Calculated properties

When ScHf2Pd2 [P4/mbm] is calculated with r2SCAN, the resistivity times mean free path along worst axis is 22.6 ×10⁻¹⁶ Ω m². When Li6FeCl8 [I4/mmm] is calculated with r2SCAN+U, the net moment is 0.00 μB per atom.